Simulation summary

[r²SCAN] PdSi3 (space group P63/mmc, #194): density = 4.97 g/cm^3, signed distance to the hull of all other phases (positive above) = 316 meV/atom, cohesion energy = 4.47 eV atom⁻¹, DOS at EF = 0.35 per eV per atom
[r²SCAN+rVV10] HfW2O6 (space group P21/c, #14): formation enthalpy = -2.7 eV atom⁻¹